Relaxed structures from a DFT study of an adatom of Br on free-standing monolayer 2H-MoSe2

They can include metastable forms and reference structures, such as a clean host or a free molecule. Learned potentials proposed many of the starting structures, and made any amorphous part.

A slab (BrMo36Se72, charge -1), relaxed in HSE06:
109
Lattice="19.6876 0 0 -9.8438 17.05 0 0 0 19" pbc="T T F"
Se -0.01 1.889 6.518
Se 3.279 1.889 6.51
Se 6.562 1.891 6.513
Se 9.845 1.891 6.512
Se 13.128 1.889 6.51
Se 16.417 1.889 6.518
Se -1.64 4.726 6.523
Se 1.635 4.737 6.51
Se 4.919 4.734 6.51
Se 8.203 4.734 6.51
Se 11.487 4.734 6.51
Se 14.772 4.737 6.51
Se -3.278 7.576 6.518
Se -0.003 7.576 6.518
Se 3.278 7.579 6.513
Se 6.561 7.579 6.51
Se 9.846 7.579 6.51
Se 13.129 7.579 6.512
Se -4.92 10.42 6.517
Se -1.64 10.419 6.519
Se 1.639 10.42 6.517
Se 4.919 10.422 6.512
Se 8.203 10.423 6.51
Se 11.487 10.422 6.512
Se -6.563 13.265 6.517
Se -3.281 13.261 6.519
Se 0 13.261 6.519
Se 3.282 13.265 6.517
Se 6.559 13.266 6.51
Se 9.847 13.266 6.51
Se -8.212 16.108 6.523
Se -4.925 16.101 6.518
Se -1.641 16.1 6.517
Se 1.644 16.101 6.517
Se 4.931 16.108 6.523
Se 8.203 16.114 6.518
Mo 3.279 0 8.167
Mo 6.562 -0.001 8.165
Mo 9.845 -0.002 8.164
Mo 13.127 0 8.166
Mo 16.415 0.005 8.18
Mo 19.679 0.005 8.18
Mo 1.636 2.839 8.152
Mo 4.92 2.84 8.159
Mo 8.203 2.84 8.161
Mo 11.486 2.84 8.159
Mo 14.77 2.839 8.151
Mo 18.047 2.832 8.181
Mo -3.28 5.681 8.167
Mo -0.001 5.681 8.167
Mo 3.279 5.683 8.159
Mo 6.562 5.683 8.158
Mo 9.845 5.683 8.158
Mo 13.128 5.683 8.159
Mo -4.92 8.525 8.164
Mo -1.64 8.525 8.168
Mo 1.639 8.525 8.165
Mo 4.92 8.526 8.161
Mo 8.203 8.526 8.158
Mo 11.486 8.526 8.16
Mo -6.562 11.368 8.164
Mo -3.281 11.367 8.168
Mo 0 11.367 8.168
Mo 3.28 11.368 8.165
Mo 6.562 11.369 8.159
Mo 9.845 11.369 8.159
Mo -8.204 14.21 8.166
Mo -4.921 14.208 8.168
Mo -1.641 14.208 8.168
Mo 1.64 14.208 8.168
Mo 4.923 14.21 8.166
Mo 8.203 14.214 8.152
Se 0 1.894 9.84
Se 3.273 1.897 9.811
Se 6.56 1.895 9.811
Se 9.847 1.895 9.811
Se 13.133 1.897 9.811
Se 16.407 1.894 9.84
Se -1.641 4.732 9.823
Se 1.639 4.728 9.812
Se 4.92 4.735 9.807
Se 8.203 4.736 9.808
Se 11.487 4.735 9.807
Se 14.767 4.727 9.811
Se -3.281 7.574 9.816
Se 0 7.575 9.816
Se 3.281 7.575 9.811
Se 6.563 7.578 9.808
Se 9.844 7.578 9.808
Se 13.126 7.575 9.811
Se -4.923 10.419 9.815
Se -1.641 10.419 9.818
Se 1.642 10.419 9.815
Se 4.924 10.421 9.811
Se 8.203 10.422 9.807
Se 11.482 10.421 9.811
Se -6.565 13.262 9.816
Se -3.282 13.261 9.818
Se 0.001 13.261 9.818
Se 3.284 13.263 9.816
Se 6.569 13.267 9.811
Se 9.838 13.266 9.811
Se -8.207 16.105 9.823
Se -4.924 16.104 9.816
Se -1.64 16.104 9.815
Se 1.643 16.104 9.816
Se 4.926 16.105 9.823
Se 8.203 16.103 9.84
Br 18.047 0.953 12.49

A slab (BrMo36Se72, charge -1), relaxed in HSE06:
109
Lattice="19.6876 0 0 -9.8438 17.05 0 0 0 19" pbc="T T F"
Se 0 1.888 6.454
Se 3.276 1.891 6.457
Se 6.56 1.892 6.456
Se 9.844 1.893 6.458
Se 13.127 1.892 6.456
Se 16.412 1.891 6.457
Se -1.638 4.732 6.457
Se 1.638 4.732 6.457
Se 4.919 4.735 6.456
Se 8.202 4.735 6.457
Se 11.486 4.735 6.457
Se 14.769 4.735 6.456
Se -3.28 7.577 6.458
Se 0 7.577 6.458
Se 3.28 7.577 6.458
Se 6.561 7.579 6.458
Se 9.844 7.579 6.458
Se 13.127 7.579 6.458
Se -4.922 10.421 6.458
Se -1.64 10.42 6.459
Se 1.64 10.42 6.459
Se 4.922 10.421 6.458
Se 8.202 10.422 6.456
Se 11.485 10.422 6.456
Se -6.564 13.265 6.457
Se -3.282 13.261 6.458
Se 0 13.261 6.459
Se 3.282 13.261 6.458
Se 6.565 13.265 6.457
Se 9.844 13.267 6.457
Se -8.209 16.106 6.454
Se -4.926 16.102 6.457
Se -1.642 16.102 6.458
Se 1.642 16.102 6.458
Se 4.926 16.102 6.457
Se 8.209 16.106 6.454
Mo 0 0 8.115
Mo 6.56 -0.001 8.106
Mo 9.844 -0.002 8.107
Mo 13.128 -0.001 8.106
Mo -1.633 2.837 8.104
Mo 1.634 2.837 8.105
Mo 4.92 2.84 8.103
Mo 8.202 2.84 8.106
Mo 11.486 2.84 8.106
Mo 14.768 2.84 8.103
Mo -3.279 5.682 8.106
Mo 0 5.683 8.106
Mo 3.279 5.682 8.106
Mo 6.561 5.683 8.106
Mo 9.844 5.683 8.106
Mo 13.127 5.683 8.106
Mo -4.92 8.526 8.107
Mo -1.64 8.525 8.108
Mo 1.64 8.525 8.108
Mo 4.921 8.526 8.107
Mo 8.202 8.527 8.106
Mo 11.485 8.527 8.106
Mo -6.563 11.369 8.106
Mo -3.281 11.367 8.108
Mo 0 11.367 8.108
Mo 3.281 11.367 8.108
Mo 6.563 11.369 8.106
Mo 9.844 11.369 8.103
Mo -8.203 14.217 8.105
Mo -4.922 14.208 8.107
Mo -1.641 14.207 8.108
Mo 1.641 14.207 8.108
Mo 4.922 14.208 8.107
Mo 8.203 14.217 8.105
Mo -6.57 17.046 8.105
Mo 6.57 17.046 8.104
Se 0 1.882 9.776
Se 3.275 1.891 9.758
Se 6.558 1.893 9.755
Se 9.844 1.894 9.755
Se 13.13 1.893 9.755
Se 16.413 1.891 9.758
Se -1.637 4.729 9.757
Se 1.637 4.729 9.757
Se 4.919 4.732 9.755
Se 8.202 4.735 9.755
Se 11.486 4.735 9.755
Se 14.769 4.732 9.755
Se -3.28 7.575 9.756
Se 0 7.576 9.757
Se 3.28 7.575 9.756
Se 6.562 7.578 9.755
Se 9.844 7.579 9.755
Se 13.126 7.578 9.755
Se -4.923 10.422 9.756
Se -1.641 10.419 9.758
Se 1.641 10.419 9.758
Se 4.923 10.422 9.756
Se 8.205 10.424 9.755
Se 11.483 10.424 9.755
Se -6.566 13.268 9.757
Se -3.283 13.262 9.757
Se 0 13.261 9.758
Se 3.283 13.262 9.757
Se 6.566 13.268 9.757
Se 9.844 13.268 9.758
Se -8.213 16.109 9.776
Se -4.93 16.103 9.757
Se -1.643 16.103 9.756
Se 1.643 16.103 9.757
Se 4.93 16.103 9.757
Se 8.214 16.109 9.776
Br 9.839 17.048 12.546

A slab (BrMo36Se72, charge +1, net moment 2 μB), relaxed in HSE06:
109
Lattice="19.6876 0 0 -9.8438 17.05 0 0 0 19" pbc="T T F"
Se -0.001 1.896 6.523
Se 3.28 1.896 6.523
Se 6.563 1.896 6.525
Se 9.845 1.893 6.524
Se 13.123 1.894 6.524
Se 16.406 1.896 6.526
Se -1.644 4.737 6.524
Se 1.64 4.737 6.527
Se 4.923 4.736 6.524
Se 8.201 4.735 6.524
Se 11.485 4.738 6.523
Se 14.767 4.735 6.524
Se -3.281 7.58 6.524
Se 0.001 7.576 6.525
Se 3.278 7.577 6.525
Se 6.561 7.58 6.524
Se 9.844 7.576 6.524
Se 13.122 7.577 6.524
Se -4.92 10.417 6.524
Se -1.644 10.419 6.525
Se 1.64 10.421 6.525
Se 4.922 10.418 6.525
Se 8.199 10.417 6.524
Se 11.484 10.421 6.525
Se -6.564 13.257 6.522
Se -3.283 13.264 6.526
Se 0.001 13.259 6.525
Se 3.278 13.26 6.526
Se 6.563 13.263 6.527
Se 9.843 13.256 6.523
Se -8.204 16.104 6.535
Se -4.918 16.101 6.523
Se -1.642 16.101 6.524
Se 1.641 16.104 6.525
Se 4.922 16.1 6.525
Se 8.197 16.102 6.524
Mo 3.297 0.007 8.177
Mo 6.563 0.001 8.176
Mo 13.127 -0.001 8.176
Mo 16.403 0.001 8.177
Mo 19.67 0.007 8.177
Mo -1.638 2.844 8.176
Mo 1.639 2.841 8.178
Mo 4.919 2.842 8.176
Mo 8.206 2.841 8.175
Mo 11.484 2.845 8.175
Mo 14.763 2.84 8.176
Mo -3.283 5.687 8.176
Mo -0.004 5.681 8.177
Mo 3.284 5.682 8.177
Mo 6.561 5.686 8.176
Mo 9.841 5.681 8.175
Mo 13.127 5.682 8.175
Mo -1.639 8.524 8.176
Mo 1.639 8.528 8.177
Mo 4.919 8.522 8.176
Mo 8.204 8.523 8.176
Mo 11.483 8.526 8.175
Mo 14.763 8.522 8.176
Mo -6.559 11.364 8.176
Mo -3.283 11.369 8.177
Mo -0.003 11.365 8.177
Mo 3.283 11.365 8.177
Mo 6.561 11.368 8.177
Mo 9.838 11.362 8.176
Mo -4.927 14.207 8.177
Mo -1.638 14.208 8.177
Mo 1.639 14.211 8.177
Mo 4.918 14.207 8.177
Mo 8.207 14.208 8.178
Mo 11.483 14.193 8.177
Mo -0.002 17.048 8.176
Se -0.003 1.9 9.833
Se 3.283 1.9 9.833
Se 6.564 1.897 9.827
Se 9.845 1.893 9.827
Se 13.122 1.894 9.827
Se 16.405 1.897 9.828
Se -1.645 4.738 9.829
Se 1.64 4.738 9.828
Se 4.924 4.736 9.828
Se 8.201 4.735 9.827
Se 11.484 4.738 9.827
Se 14.766 4.735 9.827
Se -3.282 7.58 9.828
Se 0 7.576 9.828
Se 3.278 7.577 9.828
Se 6.562 7.579 9.828
Se 9.845 7.575 9.827
Se 13.122 7.576 9.827
Se -4.921 10.416 9.828
Se -1.644 10.419 9.828
Se 1.64 10.421 9.829
Se 4.922 10.417 9.828
Se 8.199 10.416 9.829
Se 11.484 10.419 9.827
Se -6.562 13.252 9.832
Se -3.282 13.263 9.828
Se 0.001 13.259 9.829
Se 3.278 13.26 9.829
Se 6.562 13.262 9.828
Se 9.841 13.252 9.832
Se -8.202 16.104 9.783
Se -4.913 16.101 9.832
Se -1.641 16.102 9.828
Se 1.641 16.105 9.828
Se 4.921 16.101 9.829
Se 8.192 16.101 9.833
Br -8.062 16.186 12.478

A slab (BrMo36Se72, net moment 1 μB), relaxed in HSE06:
109
Lattice="19.6876 0 0 -9.8438 17.05 0 0 0 19" pbc="T T F"
Se -0.014 1.886 6.527
Se 3.27 1.886 6.513
Se 6.55 1.885 6.512
Se 9.83 1.885 6.511
Se 13.11 1.885 6.511
Se 16.39 1.886 6.512
Se -1.656 4.729 6.513
Se 1.628 4.73 6.513
Se 4.908 4.727 6.513
Se 8.189 4.727 6.51
Se 11.471 4.727 6.51
Se 14.752 4.727 6.513
Se -3.295 7.57 6.512
Se -0.014 7.567 6.515
Se 3.267 7.57 6.512
Se 6.549 7.569 6.51
Se 9.83 7.569 6.51
Se 13.111 7.569 6.51
Se -4.935 10.411 6.511
Se -1.654 10.411 6.512
Se 1.626 10.411 6.512
Se 4.908 10.411 6.511
Se 8.189 10.411 6.51
Se 11.471 10.411 6.51
Se -6.575 13.252 6.512
Se -3.295 13.253 6.512
Se -0.014 13.252 6.512
Se 3.267 13.253 6.512
Se 6.547 13.252 6.511
Se 9.83 13.253 6.513
Se -8.216 16.092 6.513
Se -4.937 16.095 6.515
Se -1.655 16.094 6.512
Se 1.627 16.094 6.512
Se 4.909 16.095 6.514
Se 8.188 16.092 6.512
Mo 1.642 2.842 8.167
Mo 4.911 2.831 8.163
Mo 8.19 2.833 8.161
Mo 11.47 2.833 8.161
Mo 14.749 2.831 8.163
Mo 18.018 2.841 8.167
Mo -0.014 5.672 8.165
Mo 3.267 5.678 8.163
Mo 6.55 5.675 8.161
Mo 9.83 5.675 8.16
Mo 13.11 5.675 8.161
Mo 16.393 5.678 8.163
Mo -1.655 8.517 8.163
Mo 1.628 8.517 8.163
Mo 4.909 8.517 8.161
Mo 8.189 8.516 8.16
Mo 11.471 8.516 8.16
Mo 14.751 8.517 8.161
Mo -3.295 11.358 8.162
Mo -0.014 11.358 8.162
Mo 3.267 11.358 8.162
Mo 6.549 11.357 8.161
Mo 9.83 11.357 8.161
Mo 13.111 11.357 8.161
Mo -4.936 14.199 8.163
Mo -1.655 14.2 8.162
Mo 1.627 14.2 8.162
Mo 4.908 14.199 8.162
Mo 8.186 14.198 8.163
Mo 11.473 14.198 8.163
Mo -6.578 17.042 8.165
Mo -3.294 17.042 8.163
Mo -0.014 17.041 8.162
Mo 3.267 17.042 8.162
Mo 6.551 17.042 8.165
Mo 9.829 17.024 8.168
Se -0.015 1.885 9.769
Se 3.278 1.885 9.819
Se 6.552 1.886 9.813
Se 9.83 1.886 9.811
Se 13.108 1.886 9.813
Se 16.382 1.886 9.818
Se -1.659 4.736 9.819
Se 1.632 4.737 9.819
Se 4.91 4.729 9.812
Se 8.19 4.728 9.811
Se 11.47 4.728 9.811
Se 14.75 4.728 9.812
Se -3.297 7.572 9.813
Se -0.014 7.57 9.813
Se 3.269 7.572 9.813
Se 6.55 7.569 9.811
Se 9.83 7.569 9.81
Se 13.111 7.569 9.811
Se -4.936 10.411 9.811
Se -1.655 10.411 9.812
Se 1.627 10.411 9.812
Se 4.908 10.411 9.811
Se 8.189 10.41 9.811
Se 11.47 10.41 9.811
Se -6.575 13.249 9.813
Se 6.547 13.249 9.813
Se 9.83 13.25 9.812
Se -3.295 13.252 9.813
Se -0.014 13.252 9.812
Se 3.267 13.252 9.812
Se -8.212 16.085 9.819
Se -4.935 16.094 9.813
Se -1.654 16.094 9.812
Se 1.626 16.094 9.812
Se 4.907 16.094 9.813
Se 8.184 16.085 9.819
Br -0.127 1.875 12.49

A slab (BrMo36Se72, net moment 1 μB), relaxed in HSE06:
109
Lattice="19.6876 0 0 -9.8438 17.05 0 0 0 19" pbc="T T F"
Se 0.002 1.897 6.513
Se 3.281 1.894 6.514
Se 6.563 1.895 6.511
Se 9.844 1.895 6.511
Se 13.125 1.894 6.513
Se 16.405 1.897 6.512
Se -1.641 4.735 6.515
Se 1.641 4.738 6.512
Se 4.922 4.736 6.511
Se 8.203 4.736 6.511
Se 11.485 4.736 6.511
Se 14.766 4.738 6.512
Se -3.281 7.578 6.512
Se 0 7.578 6.512
Se 3.281 7.578 6.512
Se 6.563 7.578 6.511
Se 9.844 7.578 6.511
Se 13.126 7.578 6.512
Se -4.922 10.42 6.513
Se -1.641 10.42 6.513
Se 1.641 10.42 6.512
Se 4.921 10.419 6.512
Se 8.203 10.42 6.514
Se 11.486 10.419 6.512
Se -6.564 13.262 6.515
Se -3.281 13.261 6.513
Se 0 13.261 6.512
Se 3.283 13.262 6.515
Se 6.561 13.259 6.513
Se 9.845 13.259 6.513
Se -8.2 16.103 6.513
Se -4.921 16.102 6.512
Se -1.641 16.102 6.512
Se 1.639 16.102 6.512
Se 4.919 16.103 6.512
Se 8.203 16.103 6.527
Mo 0.015 0.009 8.167
Mo 3.284 -0.002 8.163
Mo 6.563 0 8.162
Mo 9.843 0 8.161
Mo 16.391 0.009 8.167
Mo -1.641 2.839 8.165
Mo 1.641 2.845 8.163
Mo 4.923 2.842 8.162
Mo 8.203 2.842 8.161
Mo 11.484 2.842 8.161
Mo 14.766 2.845 8.163
Mo -3.282 5.684 8.163
Mo 0.001 5.684 8.163
Mo 3.282 5.684 8.162
Mo 6.563 5.683 8.161
Mo 9.844 5.683 8.161
Mo 13.125 5.684 8.161
Mo -4.922 8.525 8.162
Mo -1.641 8.525 8.163
Mo 1.64 8.525 8.162
Mo 4.922 8.524 8.162
Mo 8.203 8.524 8.161
Mo 11.485 8.524 8.162
Mo -6.562 11.366 8.163
Mo -3.281 11.367 8.163
Mo 0 11.367 8.162
Mo 3.281 11.366 8.163
Mo 6.56 11.365 8.163
Mo 9.847 11.365 8.163
Mo -8.205 14.21 8.166
Mo -4.921 14.209 8.163
Mo -1.641 14.208 8.162
Mo 1.64 14.209 8.163
Mo 4.924 14.21 8.165
Mo 8.203 14.191 8.167
Mo 3.278 17.048 8.163
Se 0.005 1.904 9.819
Se 3.283 1.896 9.813
Se 6.563 1.895 9.812
Se 9.843 1.895 9.811
Se 13.123 1.896 9.812
Se 16.401 1.903 9.818
Se -1.641 4.737 9.813
Se 1.642 4.739 9.814
Se 4.923 4.737 9.812
Se 8.203 4.736 9.811
Se 11.484 4.736 9.811
Se 14.764 4.739 9.813
Se -3.281 7.578 9.813
Se 0 7.578 9.813
Se 3.282 7.578 9.812
Se 6.563 7.577 9.812
Se 9.844 7.577 9.812
Se 13.125 7.578 9.812
Se -4.921 10.419 9.813
Se -1.64 10.419 9.812
Se 1.64 10.419 9.813
Se 4.92 10.417 9.813
Se 8.203 10.417 9.812
Se 11.486 10.417 9.814
Se -6.562 13.261 9.814
Se -3.281 13.261 9.813
Se 0 13.261 9.813
Se 3.281 13.261 9.813
Se 6.557 13.253 9.819
Se 9.849 13.252 9.819
Se -8.193 16.103 9.819
Se -4.918 16.103 9.814
Se -1.64 16.103 9.812
Se 1.637 16.103 9.813
Se 4.912 16.103 9.818
Se 8.203 16.103 9.768
Br 8.2 16.08 12.489

A slab (BrMo36Se72, net moment 1 μB), relaxed in HSE06:
109
Lattice="19.6876 0 0 -9.8438 17.05 0 0 0 19" pbc="T T F"
Se 0 1.898 6.513
Se 3.283 1.898 6.513
Se 6.563 1.895 6.514
Se 9.845 1.895 6.512
Se 13.126 1.895 6.512
Se 16.408 1.895 6.515
Se -1.64 4.739 6.513
Se 1.642 4.736 6.516
Se 4.923 4.739 6.513
Se 8.204 4.737 6.512
Se 11.485 4.737 6.512
Se 14.767 4.737 6.512
Se -3.28 7.579 6.513
Se 0.001 7.579 6.514
Se 3.282 7.579 6.514
Se 6.563 7.579 6.513
Se 9.845 7.579 6.512
Se 13.126 7.579 6.512
Se -4.92 10.419 6.513
Se -1.64 10.421 6.514
Se 1.642 10.42 6.514
Se 4.923 10.421 6.514
Se 8.203 10.419 6.513
Se 11.485 10.42 6.515
Se -6.56 13.259 6.514
Se -3.282 13.263 6.516
Se 0.001 13.262 6.513
Se 3.282 13.262 6.514
Se 6.565 13.263 6.516
Se 9.844 13.259 6.514
Se -8.202 16.104 6.528
Se -4.918 16.104 6.514
Se -1.638 16.103 6.513
Se 1.642 16.103 6.513
Se 4.922 16.103 6.513
Se 8.202 16.104 6.514
Mo 3.297 0.01 8.168
Mo 6.566 -0.001 8.164
Mo 9.845 0.001 8.163
Mo 13.125 0.001 8.163
Mo 16.404 -0.001 8.164
Mo 19.674 0.01 8.168
Mo -1.64 2.846 8.164
Mo 1.642 2.84 8.166
Mo 4.923 2.846 8.164
Mo 8.205 2.843 8.162
Mo 11.485 2.843 8.162
Mo 14.766 2.843 8.162
Mo -3.281 5.685 8.163
Mo 0 5.685 8.164
Mo 3.283 5.685 8.164
Mo 6.564 5.685 8.163
Mo 9.845 5.684 8.162
Mo 13.126 5.684 8.162
Mo -4.921 8.525 8.163
Mo -1.639 8.526 8.163
Mo 1.642 8.526 8.164
Mo 4.923 8.526 8.164
Mo 8.204 8.525 8.163
Mo 11.485 8.525 8.163
Mo -6.559 11.366 8.164
Mo -3.28 11.367 8.164
Mo 0.001 11.368 8.164
Mo 3.282 11.368 8.164
Mo 6.564 11.367 8.164
Mo 9.842 11.366 8.164
Mo -4.923 14.21 8.166
Mo -1.639 14.21 8.164
Mo 1.642 14.209 8.163
Mo 4.922 14.21 8.164
Mo 8.206 14.21 8.166
Mo 11.486 14.192 8.168
Se -0.004 1.904 9.82
Se 3.287 1.904 9.82
Se 6.565 1.897 9.813
Se 9.845 1.896 9.813
Se 13.125 1.896 9.813
Se 16.405 1.897 9.813
Se -1.641 4.74 9.815
Se 1.642 4.738 9.814
Se 4.924 4.74 9.814
Se 8.205 4.737 9.813
Se 11.485 4.737 9.812
Se 14.766 4.737 9.813
Se -3.28 7.578 9.813
Se 0.001 7.579 9.814
Se 3.282 7.579 9.814
Se 6.564 7.578 9.813
Se 9.845 7.578 9.813
Se 13.126 7.578 9.813
Se -4.919 10.417 9.815
Se -1.639 10.42 9.814
Se 1.642 10.42 9.814
Se 4.923 10.42 9.814
Se 8.202 10.417 9.815
Se 11.486 10.418 9.814
Se -6.556 13.253 9.82
Se -3.28 13.262 9.814
Se 0.001 13.262 9.814
Se 3.282 13.262 9.814
Se 6.563 13.262 9.815
Se 9.839 13.253 9.82
Se -8.202 16.105 9.769
Se -4.911 16.104 9.819
Se -1.637 16.104 9.814
Se 1.641 16.104 9.813
Se 4.92 16.104 9.815
Se 8.194 16.104 9.82
Br -8.18 16.219 12.488

A slab (BrMo36Se72, charge -1), relaxed in HSE06:
109
Lattice="19.6876 0 0 -9.8438 17.05 0 0 0 19" pbc="T T F"
Se 0.01 1.872 6.521
Se 3.272 1.872 6.521
Se 6.56 1.872 6.513
Se 9.843 1.874 6.515
Se 13.126 1.874 6.515
Se 16.409 1.872 6.513
Se -1.634 4.719 6.513
Se 1.641 4.709 6.525
Se 4.916 4.719 6.513
Se 8.201 4.717 6.513
Se 11.485 4.717 6.513
Se 14.769 4.718 6.513
Se -3.277 7.562 6.515
Se 0.003 7.558 6.52
Se 3.279 7.558 6.52
Se 6.56 7.562 6.514
Se 9.843 7.562 6.513
Se 13.127 7.562 6.513
Se -4.919 10.405 6.515
Se -1.638 10.404 6.519
Se 1.641 10.402 6.52
Se 4.92 10.404 6.519
Se 8.201 10.405 6.515
Se 11.485 10.406 6.513
Se -6.559 13.249 6.513
Se -3.282 13.248 6.52
Se 0 13.244 6.521
Se 3.282 13.244 6.521
Se 6.564 13.248 6.52
Se 9.841 13.249 6.513
Se -8.203 16.097 6.521
Se -4.93 16.091 6.526
Se -1.644 16.084 6.52
Se 1.641 16.084 6.519
Se 4.926 16.084 6.52
Se 8.213 16.091 6.526
Mo 1.641 2.815 8.183
Mo 4.918 2.822 8.155
Mo 8.202 2.823 8.161
Mo 11.485 2.823 8.163
Mo 14.768 2.823 8.161
Mo 18.052 2.822 8.155
Mo 0.002 5.664 8.169
Mo 3.281 5.664 8.169
Mo 6.561 5.666 8.161
Mo 9.843 5.666 8.161
Mo 13.126 5.666 8.161
Mo 16.409 5.666 8.161
Mo -1.639 8.508 8.167
Mo 1.641 8.508 8.17
Mo 4.921 8.508 8.166
Mo 8.202 8.509 8.163
Mo 11.485 8.509 8.161
Mo 14.768 8.509 8.163
Mo 0.001 11.35 8.17
Mo 3.281 11.35 8.169
Mo -3.28 11.351 8.167
Mo 6.562 11.351 8.166
Mo 9.844 11.352 8.161
Mo 13.126 11.352 8.161
Mo -4.923 14.193 8.169
Mo -1.64 14.191 8.17
Mo 1.641 14.191 8.17
Mo 4.922 14.191 8.17
Mo 8.205 14.193 8.169
Mo 11.485 14.197 8.155
Mo -9.835 17.038 8.183
Mo -6.571 17.038 8.183
Mo -3.283 17.033 8.169
Mo 0 17.032 8.167
Mo 3.282 17.032 8.167
Mo 6.565 17.033 8.169
Se 0.001 1.877 9.842
Se 3.281 1.877 9.843
Se 6.555 1.88 9.814
Se 9.842 1.879 9.813
Se 13.128 1.878 9.813
Se 16.414 1.88 9.814
Se -1.639 4.711 9.814
Se 1.641 4.715 9.826
Se 4.921 4.711 9.814
Se 8.201 4.718 9.81
Se 11.485 4.719 9.81
Se 14.769 4.718 9.81
Se -3.28 7.558 9.813
Se 0.001 7.558 9.818
Se 3.282 7.558 9.818
Se 6.563 7.558 9.813
Se 9.844 7.561 9.81
Se 13.126 7.561 9.81
Se -4.924 10.404 9.813
Se -1.641 10.402 9.817
Se 1.641 10.402 9.82
Se 4.923 10.402 9.817
Se 8.206 10.404 9.813
Se 11.485 10.405 9.81
Se -6.568 13.249 9.814
Se -3.283 13.246 9.818
Se 0 13.244 9.82
Se 3.282 13.244 9.82
Se 6.566 13.246 9.818
Se 9.85 13.249 9.814
Se -8.203 16.087 9.843
Se -4.925 16.088 9.826
Se -1.643 16.087 9.818
Se 1.641 16.087 9.817
Se 4.925 16.087 9.818
Se 8.207 16.088 9.825
Br 1.643 0.928 12.487

A slab (BrMo36Se72, charge +1), relaxed in rev-vdW-DF2:
109
Lattice="19.8217 0 0 -9.9108 17.1661 0 0 0 19" pbc="T T F"
Se 0.009 1.92 6.72
Se 3.306 1.909 6.724
Se 6.609 1.909 6.713
Se 9.91 1.909 6.713
Se 13.212 1.908 6.726
Se 16.509 1.92 6.721
Se -1.652 4.765 6.727
Se 1.655 4.773 6.717
Se 4.958 4.769 6.713
Se 8.259 4.768 6.712
Se 11.56 4.768 6.713
Se 14.863 4.773 6.718
Se -3.304 7.629 6.717
Se 0 7.629 6.717
Se 3.304 7.629 6.715
Se 6.608 7.627 6.713
Se 9.91 7.627 6.713
Se 13.214 7.629 6.715
Se -4.956 10.491 6.717
Se -1.652 10.491 6.717
Se 1.653 10.491 6.717
Se 4.953 10.485 6.718
Se 8.259 10.487 6.725
Se 11.565 10.485 6.718
Se 6.601 13.338 6.721
Se 9.917 13.337 6.721
Se -6.611 13.353 6.727
Se -3.304 13.352 6.717
Se 0.001 13.352 6.717
Se 3.307 13.354 6.728
Se -8.244 16.214 6.721
Se -4.949 16.213 6.718
Se -1.652 16.213 6.715
Se 1.646 16.213 6.719
Se 4.94 16.214 6.722
Se 8.259 16.212 6.784
Mo 0.065 0.037 8.413
Mo 6.611 0.004 8.389
Mo 9.907 0.003 8.39
Mo 16.453 0.037 8.413
Mo 1.656 2.875 8.398
Mo 4.961 2.864 8.39
Mo 8.259 2.862 8.386
Mo 11.557 2.864 8.391
Mo 14.862 2.875 8.399
Mo 18.17 2.854 8.402
Mo 0.004 5.723 8.393
Mo 3.308 5.723 8.389
Mo 6.608 5.721 8.386
Mo 9.91 5.721 8.386
Mo 13.21 5.723 8.389
Mo 16.513 5.723 8.394
Mo -4.956 8.583 8.39
Mo -1.652 8.582 8.39
Mo 1.653 8.583 8.39
Mo 4.957 8.578 8.389
Mo 8.259 8.576 8.391
Mo 11.561 8.578 8.389
Mo -3.305 11.445 8.39
Mo 0.001 11.445 8.39
Mo 3.305 11.44 8.394
Mo 6.597 11.433 8.399
Mo 9.921 11.433 8.399
Mo 13.213 11.44 8.394
Mo 8.259 14.23 8.413
Mo -4.952 14.308 8.393
Mo -1.652 14.306 8.39
Mo 1.649 14.308 8.394
Mo 4.961 14.309 8.403
Mo 11.556 14.308 8.403
Mo -6.593 17.163 8.398
Mo 3.289 17.162 8.399
Se 8.259 16.212 9.892
Se 0.019 1.942 10.082
Se 3.317 1.915 10.066
Se 6.612 1.91 10.063
Se 9.906 1.91 10.063
Se 13.201 1.915 10.067
Se 16.499 1.941 10.082
Se -1.652 4.775 10.067
Se 1.661 4.784 10.069
Se 4.96 4.771 10.063
Se 8.259 4.768 10.06
Se 11.558 4.771 10.063
Se 14.857 4.784 10.07
Se -3.304 7.632 10.065
Se 0 7.632 10.065
Se 3.305 7.629 10.063
Se 6.607 7.623 10.063
Se 9.911 7.623 10.063
Se 13.213 7.629 10.063
Se -4.953 10.489 10.065
Se -1.652 10.49 10.062
Se 1.649 10.488 10.065
Se 4.946 10.475 10.07
Se 8.259 10.475 10.067
Se 11.572 10.475 10.07
Se -6.601 13.348 10.068
Se 3.298 13.348 10.068
Se 6.588 13.318 10.084
Se 9.931 13.318 10.083
Se -3.301 13.35 10.065
Se -0.003 13.35 10.065
Se -8.22 16.212 10.082
Se -4.938 16.212 10.069
Se -1.652 16.214 10.063
Se 1.634 16.212 10.07
Se 4.917 16.212 10.083
Br 8.258 16.212 12.288
